First-principles data

According to SevenNet-l3i5 (machine-learned potential), a Cu-for-Cd substitution (site 4 of 4) in rhombohedral Cd4ZnS4Te [R3m, No. 160] (sublattice concentration 1/16) has a substitution energy E_sub of 1.17 eV.